Ga₂Al₆N₇P (P3m1, trigonal) was studied in PBEsol, where its electronic DOS in a window of about ±0.4 eV centered on the Fermi energy equals 0.080 states/eV per atom, its G_VRH equals 85.81 GPa, its modulus of elasticity (Hill average) equals 220.5 GPa, its elastic modulus C11 equals 296.7 GPa, its elastic modulus C12 equals 99.06 GPa and its elastic modulus C13 equals 110.0 GPa. Copper incorporated on the platinum sublattice in La-Ir-Pt compound La₃IrPt (C2/m, monoclinic) (1 out of 6) was studied in BEEF-vdW, where its electronic DOS in a window of about ±0.4 eV centered on the Fermi energy equals 0.835 states/eV per atom. Na substituting for Sn in A15 Nb3Sn (Pm-3n) (12.5% Na) was studied in HSE06, where its electronic DOS in a window of about ±0.4 eV centered on the Fermi energy equals 0.875 states/eV per atom. Within HSE06, Sc₃GeS₂ (P3̄m1, trigonal) is found to have an electronic DOS in a window of about ±0.4 eV centered on the Fermi energy of 0.299 states/eV per atom. Hf5Ir3 (P63/mcm) was studied in TM, where its electronic DOS in a window of about ±0.4 eV centered on the Fermi energy equals 0.871 states/eV per atom. Within r2SCAN+rVV10, Si2C (I-4m2) is found to have an electronic DOS in a window of about ±0.4 eV centered on the Fermi energy of 0.123 states/eV per atom. Within rMS-RPBEl, Zr3Ir2RhIn3 (P-62m) (remark: doubtful: the average over energy may be far from the value at the Fermi level itself, and can even change the other way) is found to have an electronic DOS in a window of about ±0.4 eV centered on the Fermi energy of 0.519 states/eV per atom. Lithium incorporated on the palladium sublattice in strontium rhodium palladium phosphide SrRhPdP₂ (I4̄m2, tetragonal) (1 out of 5) was studied in r2SCAN+SOC, where its electronic DOS in a window of about ±0.4 eV centered on the Fermi energy equals 0.532 states/eV per atom. Within HSE06, a neutral magnesium-site vacancy (next to 3 Ni and 5 Rh) in Mg-Rh-Ni compound Mg₄Rh₃Ni (R3̄m, rhombohedral) (32 atoms per supercell) is found to have an electronic DOS in a window of about ±0.4 eV centered on the Fermi energy of 0.402 states/eV per atom. A neutral sulfur antisite on the tin site (site 2 of 2) in ordered NbSnS₃.₅Se₀.₅ (P3m1, trigonal) (36 atoms per supercell) was studied in r2SCAN+D3(BJ), where its electronic DOS in a window of about ±0.4 eV centered on the Fermi energy equals 0.329 states/eV per atom. Within LDA, the titanium zinc nitride Ti₂ZnN (P6₃/mmc, hexagonal) is found to have an electronic DOS in a window of about ±0.4 eV centered on the Fermi energy of 0.561 states/eV per atom. A neutral niobium-site vacancy (site 1 of 5) in Nb₅MoC₃N₃ (P3m1, trigonal) (48 atoms per supercell) was studied in PBEsol, where its electronic DOS in a window of about ±0.4 eV centered on the Fermi energy equals 0.342 states/eV per atom. La3Rh2AgIn3 (P31m) was studied in PBEsol, where its electronic DOS in a window of about ±0.4 eV centered on the Fermi energy equals 0.683 states/eV per atom. Nitrogen incorporated on the oxygen sublattice (4-fold site) in sodium barium tantalum oxide NaBa₂Ta₃O₉ (P3̄m1, trigonal) (1 out of 18) was studied in LDA, where its electronic DOS in a window of about ±0.4 eV centered on the Fermi energy equals 0.172 states/eV per atom. Within OFR2, the Hf-In compound Hf₅In (P4/mmm, tetragonal) is found to have an electronic DOS in a window of about ±0.4 eV centered on the Fermi energy of 1.060 states/eV per atom. A neutral aluminum-site vacancy (4-fold site) in Ca-Ag-Al compound CaAgAl₆ (P4/mmm, tetragonal) (32 atoms per supercell) was studied in r²SCAN, where its electronic DOS in a window of about ±0.4 eV centered on the Fermi energy equals 0.263 states/eV per atom. A neutral Ge vacancy in Ta5BGe3 (P63/mcm) (36-atom cell) was studied in BEEF-vdW, where its electronic DOS in a window of about ±0.4 eV centered on the Fermi energy equals 0.423 states/eV per atom. Within PBEsol, the scandium selenide Sc₅Se₄ (I4/m, tetragonal) is found to have an electronic DOS in a window of about ±0.4 eV centered on the Fermi energy of 0.801 states/eV per atom. Calcium incorporated on the yttrium sublattice (17-fold site) in yttrium silicide YSi₃ (I4/mmm, tetragonal) (1 out of 8) was studied in r²SCAN, where its electronic DOS in a window of about ±0.4 eV centered on the Fermi energy equals 0.316 states/eV per atom. Within LDA, Se substituting for S in 1T-NbS2 (P-3m1) (1 in 18) is found to have an electronic DOS in a window of about ±0.4 eV centered on the Fermi energy of 0.533 states/eV per atom. Zirconium incorporated on the titanium sublattice in 1T-TiTe₂ (P3̄m1, trigonal) (1 out of 9) was studied in v2-sregTM, where its electronic DOS in a window of about ±0.4 eV centered on the Fermi energy equals 0.487 states/eV per atom. Within PBEsol, nickel incorporated on the copper sublattice in Ti-Co-Cu-Al compound TiCoCuAl (F4̄3m, cubic) (1 out of 8) is found to have an electronic DOS in a window of about ±0.4 eV centered on the Fermi energy of 0.750 states/eV per atom. TiMoCu (P4/nmm) was studied in r2SCAN-L, where its electronic DOS in a window of about ±0.4 eV centered on the Fermi energy equals 0.576 states/eV per atom. Within PBEsol, Cs₂RuCl₄Br₂ (I4/mmm, tetragonal) is found to have an electronic DOS in a window of about ±0.4 eV centered on the Fermi energy of 0.459 states/eV per atom, a spin polarization near the Fermi level of -89.92 %, a G_VRH of 6.21 GPa, a modulus of elasticity (Hill average) of 15.86 GPa, an elastic modulus C11 of 22.69 GPa and an elastic modulus C12 of 6.11 GPa.